Calculated properties

DFT (r2SCAN) gives MgRhSn [P4/nmm] an E_form of -0.51 eV atom⁻¹.